Relaxed structures from a DFT study of Mg on Zn's site at the intrinsic stacking fault on (111) in ZnS (F-43m)

They can include metastable forms and reference structures, such as a clean host or a free molecule. Learned potentials proposed many of the starting structures, and made any amorphous part.

A guest at one site (MgS96Zn95), relaxed in r2SCAN:
192
Lattice="11.4345 -6.6017 0 0 13.2034 0 0 0 24.9151" pbc="T T T"
S 5.718 -3.3 2.325
S 9.53 -3.298 2.325
S 3.813 -0.001 2.325
S 7.623 0.001 2.327
S 1.905 3.303 2.325
S 5.716 3.301 2.325
S 9.527 3.302 2.325
S 0 6.603 2.325
S 3.811 6.603 2.327
S 7.622 6.601 2.325
S 1.908 9.903 2.325
S 0 0.001 2.408
Zn 7.624 -4.401 3.102
Zn 1.917 -1.106 3.127
Zn 5.718 -1.1 3.104
Zn 9.529 -1.098 3.104
Zn 0 2.215 3.127
Zn 3.81 2.201 3.102
Zn 7.622 2.201 3.104
Zn 1.905 5.503 3.104
Zn 5.716 5.501 3.104
Zn 9.517 5.495 3.127
Zn 0 8.804 3.102
Zn 3.813 8.803 3.104
S 7.624 -4.401 5.437
S 5.719 -1.101 5.438
S 9.529 -1.097 5.439
S 3.81 2.201 5.437
S 7.621 2.201 5.439
S 1.905 5.504 5.439
S 5.716 5.501 5.439
S 0 8.804 5.437
S 3.813 8.803 5.439
S 1.913 -1.104 5.456
S 0 2.21 5.456
S 9.521 5.498 5.456
Zn 9.528 -5.5 6.22
Zn 3.819 -2.204 6.224
Zn 7.625 -2.2 6.215
Zn 1.907 1.102 6.22
Zn 5.716 1.1 6.215
Zn 9.528 1.103 6.215
Zn 0 4.41 6.224
Zn 3.809 4.401 6.215
Zn 7.616 4.398 6.224
Zn 1.906 7.705 6.215
Zn 5.719 7.701 6.215
Zn 0 11.003 6.22
S 7.624 -2.2 8.549
S 5.717 1.101 8.549
S 9.528 1.102 8.549
S 3.811 4.402 8.549
S 1.906 7.704 8.549
S 5.718 7.702 8.549
S 9.528 -5.5 8.553
S 3.814 -2.201 8.556
S 1.906 1.102 8.553
S 0 4.405 8.556
S 7.62 4.4 8.556
S 0 11.003 8.553
Zn 5.72 -3.302 9.334
Zn 9.529 -3.299 9.333
Zn 0 0.001 9.333
Zn 3.812 0.001 9.333
Zn 7.623 0.001 9.33
Zn 1.906 3.302 9.333
Zn 5.714 3.3 9.334
Zn 9.528 3.301 9.333
Zn 0 6.606 9.334
Zn 3.811 6.603 9.33
Zn 7.622 6.602 9.333
Zn 1.906 9.903 9.333
S 5.718 -3.301 11.67
S 9.528 -3.3 11.67
S 0 0.001 11.67
S 3.812 0.001 11.67
S 7.623 0.001 11.668
S 1.906 3.302 11.67
S 5.716 3.301 11.67
S 9.529 3.301 11.67
S 0 6.604 11.67
S 3.811 6.602 11.668
S 7.623 6.603 11.67
S 1.906 9.903 11.67
Zn 9.529 -5.501 12.452
Zn 3.812 -2.2 12.45
Zn 7.623 -2.199 12.453
Zn 1.906 1.101 12.452
Zn 5.718 1.1 12.453
Zn 9.528 1.101 12.453
Zn 0 4.402 12.45
Zn 3.811 4.403 12.453
Zn 7.623 4.402 12.45
Zn 1.906 7.703 12.453
Zn 5.717 7.702 12.453
Zn 0 11.004 12.452
S 9.529 -5.501 14.789
S 3.811 -2.199 14.787
S 7.623 -2.199 14.789
S 1.906 1.101 14.789
S 5.718 1.101 14.789
S 9.528 1.1 14.789
S 0 4.401 14.787
S 3.812 4.402 14.789
S 7.624 4.402 14.787
S 1.906 7.702 14.789
S 5.717 7.703 14.789
S 0 11.004 14.789
Zn 5.716 -3.299 15.564
Zn 9.529 -3.3 15.566
Zn 0 0.001 15.567
Zn 3.812 0.001 15.566
Zn 7.623 0.001 15.569
Zn 1.906 3.302 15.566
Zn 5.719 3.303 15.564
Zn 9.529 3.302 15.566
Zn 0 6.6 15.564
Zn 3.811 6.602 15.569
Zn 7.623 6.602 15.566
Zn 1.906 9.903 15.566
S 5.712 -3.297 17.897
S 9.528 -3.301 17.898
S 0 0.001 17.9
S 3.811 0.001 17.898
S 7.623 0.001 17.902
S 1.906 3.301 17.898
S 5.722 3.304 17.897
S 9.53 3.302 17.898
S 0 6.597 17.897
S 3.811 6.602 17.902
S 7.623 6.603 17.898
S 1.905 9.903 17.898
Zn 7.618 -4.397 18.667
Zn 1.906 -1.1 18.676
Zn 5.716 -1.098 18.678
Zn 9.528 -1.101 18.678
Zn 0 2.202 18.676
Zn 3.817 2.204 18.667
Zn 7.625 2.202 18.678
Zn 1.906 5.5 18.678
Zn 5.719 5.504 18.678
Zn 9.528 5.502 18.676
Zn 0 8.797 18.667
Zn 3.81 8.804 18.678
S 7.61 -4.393 20.998
S 1.904 -1.099 21.01
S 5.714 -1.097 21.012
S 9.528 -1.104 21.012
S 0 2.2 21.01
S 3.824 2.209 20.998
S 7.627 2.203 21.012
S 1.906 5.498 21.012
S 5.721 5.505 21.012
S 9.53 5.503 21.01
S 0 8.788 20.998
S 3.807 8.805 21.012
Zn 9.513 -5.492 21.77
Zn 3.809 -2.198 21.792
Zn 7.619 -2.198 21.789
Zn 1.921 1.11 21.77
Zn 5.721 1.104 21.789
Zn 9.529 1.096 21.789
Zn 0 4.399 21.792
Zn 3.816 4.404 21.789
Zn 7.625 4.403 21.792
Zn 1.906 7.698 21.789
Zn 5.713 7.705 21.789
Zn 0 10.986 21.77
S 9.463 -5.462 24.097
S 3.809 -2.198 24.127
S 7.61 -2.19 24.123
S 1.972 1.139 24.097
S 5.732 1.107 24.123
S 9.527 1.085 24.123
S 0 4.399 24.127
S 3.824 4.411 24.123
S 7.625 4.403 24.127
S 1.908 7.687 24.123
S 5.703 7.709 24.123
S 0 10.927 24.097
Zn 5.714 -3.298 24.905
Zn 9.513 -3.281 24.903
Mg 0 0.001 24.906
Zn 3.836 0.004 24.903
Zn 7.623 0.001 24.908
Zn 1.921 3.322 24.903
Zn 5.721 3.304 24.906
Zn 9.519 3.279 24.903
Zn 0 6.598 24.905
Zn 3.811 6.602 24.908
Zn 7.598 6.606 24.903
Zn 1.915 9.881 24.903
